Simulation summary

We ran r²SCAN on V_O + N near the interface of a-Al2O3 on a-InGaZnO4 (2.4 angstroms inside the InGaZnO4 (amorphous) from interface 1) (remark: one site in one model; a nearby site is lower; a lower state of another sort isn't counted; a lower structure may be missing; includes a wider rearrangement of the stack; not checked against measurements) and found that its binding energy Eb referenced to an isolated N atom, positive for a bound state, for the Fermi level at the valence band maximum of amorphous InGaZnO4 is 7.14 eV and its energy gain on capture of a free N atom (positive if bound), Fermi level at the centre of the a-InGaZnO4 gap is 4.88 eV.